With HSE06 hybrid DFT, we obtain for KCl₂F (R3m) (remark: without LO-TO splitting) a highest zone-center phonon of 436 cm⁻¹.
Calculations on Ba(N₃)Cl (P2₁/m) with r²SCAN+rVV10 (remark: without LO-TO splitting) yield a highest zone-center phonon of 2142 cm⁻¹.
With r2SCAN meta-GGA, we obtain for KHCO2 (Imm2) (remark: without LO-TO splitting) a highest zone-center phonon of 2847 cm⁻¹.
Calculations on K₂Th₂P₃F (P6̄m2) with r2SCAN meta-GGA (remark: without LO-TO splitting) yield a highest zone-center phonon of 294 cm⁻¹.
With r2SCAN meta-GGA, we obtain for IrBiAs (P2₁/c) (remark: without LO-TO splitting) a highest zone-center phonon of 283 cm⁻¹.
With r²SCAN+rVV10, we obtain for CdSn₂Br₆ (C2/m) (remark: without LO-TO splitting) a highest zone-center phonon of 164 cm⁻¹.
Calculations on Pb₃(CN₂)S₂ (C2/m) with r²SCAN+rVV10 (remark: without LO-TO splitting) yield a highest zone-center phonon of 2061 cm⁻¹.
With r2SCAN meta-GGA, we obtain for NaLi₂(NO₃)₃ (C2/c) (remark: without LO-TO splitting) a highest zone-center phonon of 1456 cm⁻¹.